Calculated properties

Calculations on a neutral Ca vacancy (next to 4 C, 6 Ca and 10 Si) in Ca2Si3C (space group R32) (24-atom cell, from the pure elements) with PET-OMat-S (machine-learned potential) yield a formation energy of 1.28 eV.
Calculations on the (110) surface plane of tin (space group Fm-3m) (5.1 Å thick layer) with BLYP (remark: doubtful: it includes the strain energy of another functional's geometry) yield a surface energy of 0.03 J/m². Experiment gives Sn (I41/amd) a mean surface energy of 0.68 J/m² (at the melting point).
Calculations on Al substituting for Zn (site 2 of 6) in Zn6S5Se (space group P3m1) (1 in 18) with DFT-PBE yield a lattice constant a of 3.898 Å, a lattice constant c of 19.11 Å, a mean distance from the doped site to its 4 nearest neighbours of 2.315 Å and a change in volume per atom of 1.512 %.
Calculations on a neutral aluminum-on-copper antisite defect in AuCuAl4 (space group I422) (24-site supercell) with DFT-PBEsol yield a density of states within about 0.4 eV of the Fermi level of 0.295 states/eV per atom.
Calculations on the (110) surface plane of Mn2PdNi (space group P4/mmm) (8.1 Å thick layer) with DFT-PBEsol yield a surface energy of 1.88 J/m².
Calculations on Cd2MgZnS3Te (space group Pm) with DFT-HSE06 yield a calculated widest gap near the Fermi level of 2.068 eV and a calculated gap between filled and empty levels of 2.068 eV.
Calculations on a neutral missing tantalum atom in TaMoN2 (space group P-3m1) (36-atom simulation cell, with respect to the elemental phases) with BLYP (remark: doubtful: it includes the strain energy of another functional's geometry) yield a formation energy of -0.25 eV.
Calculations on the (001) surface of rock-salt SnAs (space group Fm-3m) (17.1 Å film) with RPBE+D3 yield a work function of 4.18 eV.
Calculations on the (110) surface plane of manganese (space group Fm-3m) (5.0 Å thick layer) with WC (remark: doubtful) yield a work function of 4.48 eV. Experiment gives Mn (I-43m) a work function of 3.83 eV (recommended value).
Calculations on rutile ruthenium dioxide with DFT-PBE yield a density of states within about 0.2 eV of the Fermi level of 0.564 states/eV per atom.
Calculations on the (11-20) surface plane of Sn2GeSeTe2 (space group P3m1) (6.4 Å thick layer) with optB86b-vdW (remark: doubtful: it includes the strain energy of another functional's geometry) yield a surface energy of 0.51 J/m².
Calculations on the (100) surface plane of MnFeNi2 (space group I-4m2) (7.1 Å thick layer) with DFT-PBE yield a work function of 4.33 eV.